Formula; Symmetry; Method; Density [g/cm³]; Energy above competing phases [meV/atom]; Cohesive energy [eV/atom]; States at Fermi level [per eV per atom]
trigonal Sc2H; P-3m1; PBE; 3.09; 68; 3.77; 0.97